{"compound": "atomic sulfur on the bare NiAl(110) surface", "system": "surface concentration 1.08E14 cm-2", "method": "r2SCAN+rVV10", "deformation energy of the substrate [eV]": 0.20, "interaction term of the adsorption energy, with adsorbate and surface in their deformed geometries [eV]": -5.29, "nonlocal dispersion contribution to the adsorption energy [eV]": -0.17, "ΔE_ZPE on adsorption [eV]": 0.04, "highest-frequency harmonic mode of the adsorbate [cm^-1]": 376}
{"compound": "CH2N_ads → CH2_ads + N_ads on silicon-terminated Mo5Si3(110)", "method": "rev-vdW-DF2", "breaking C-N bond distance at the TS [Å]": 1.93, "TS imaginary mode frequency with a frozen slab (absolute value) [cm^-1]": 552, "q_ads(TS), net Bader charge [e]": -1.88, "ZPVE correction to the forward barrier height [eV]": -0.08}
{"compound": "isolated neutral Se–Pt atom pair", "system": "head-on impact, CM-frame energies, lowest electronic state obtained", "method": "scalar-relativistic Hartree-Fock", "remark": "not checked against measurements; lacks spin-orbit coupling, which matters here", "minimum interatomic separation R_min in a collision at 1 eV [Å]": 1.866, "minimum interatomic separation R_min in a collision at 3 eV [Å]": 1.778, "minimum interatomic separation R_min in a collision at 10 eV [Å]": 1.611, "minimum interatomic separation R_min in a collision at 30 eV [Å]": 1.410, "minimum interatomic separation R_min in a collision at 100 eV [Å]": 1.162}
{"compound": "α-Al2O3", "space_group": "R-3c", "system": "Se on O's site, net spin 1 μB at charge +3 and 0 μB at charge +2, in a metastable form at charge +3 and +2", "method": "HSE06", "remark": "one charge is never the lowest (negative U); one vibration describes it poorly; such values missed their lab check", "dimensionless Huang–Rhys coupling constant S for the defect relaxing in charge state +3 from its charge +2 geometry": 67, "effective phonon frequency ħΩ for charge state +3 in the +3/+2 configuration coordinate diagram [meV]": 25, "dimensionless Huang–Rhys coupling constant S for the defect relaxing in charge state +2 from its charge +3 geometry": 75, "effective phonon frequency ħΩ for charge state +2 in the +3/+2 configuration coordinate diagram [meV]": 26, "PL FWHM (0 K, electron capture, initial charge +3) [eV]": 0.58}
{"compound": "amorphous BN with sp² bonding", "system": "reaction B-N + NH3 → B-NH2 + H-N of one molecule with one B-N bond, mean of representative bonds, n = 3", "method": "r2SCAN on r2SCAN+rVV10 geometries", "remark": "barely checked against measurements; the glass is a bond-switching model; probably about 0.2 eV too low, to judge by coupled cluster on molecules; at some sites the attacked bond doesn't fully break; at some sites it includes the molecule's move from another atom, where it may react more easily; at some sites the molecule is no longer intact at the start", "activation energy Ea from the lowest-energy pre-reaction state at the bond [eV]": 1.93}
{"compound": "the reaction Mo(N(CH3)2)4* + O* → Mo(CH3NCH2)(N(CH3)2)3* + OH* on Mo(110) precovered with 9.1 O per nm²", "system": "1.75 nm² cell", "method": "harmonic transition-state theory on optB88-vdW//rev-vdW-DF2", "remark": "the same calculation in rev-vdW-DF2 missed its lab check on clean surfaces' barriers; may be too fast, as any rise to the separated fragments isn't counted", "log10 of the forward rate coefficient in s⁻¹ per surface site at 200 °C, for unit coverages of the reactants": 0.8, "log10 of the forward rate coefficient in s⁻¹ per surface site at 300 °C, for unit coverages of the reactants": 2.9, "log10 of the forward rate coefficient in s⁻¹ per surface site at 400 °C, for unit coverages of the reactants": 4.4}
{"compound": "gaseous Ni(OH)(acac)", "system": "name: (acetylacetonato)(hydroxo)nickel", "method": "binary-encounter-Bethe (BEB) theory on Hartree-Fock orbitals with an ωB97M-V threshold", "remark": "not checked against measurements; its ionization threshold is unsure; Hartree-Fock's electronic state may differ from DFT's", "total cross section for ionization by electron impact at 10 eV [Å²]": 0.170, "total cross section for ionization by electron impact at 12 eV [Å²]": 0.525, "total cross section for ionization by electron impact at 15 eV [Å²]": 1.57, "total cross section for ionization by electron impact at 20 eV [Å²]": 4.53, "total cross section for ionization by electron impact at 30 eV [Å²]": 9.71, "total cross section for ionization by electron impact at 50 eV [Å²]": 14.9}
{"compound": "Ti-Al compound TiAl3", "space_group": "#139", "system": "vacancy-mediated migration of platinum, substitutional on the Al site, paired with V_Al", "method": "r²SCAN", "Bader atomic charge of platinum in the transition-state configuration [e]": -2.94, "Pt magnetic moment at the saddle point [Bohr magnetons]": 0.0, "relaxation volume ΔV_rel at the transition state [Å3]": -1.4, "closest Pt-Al contact in the saddle-point configuration [Å]": 2.55, "closest Pt-Ti contact in the saddle-point configuration [Å]": 2.75}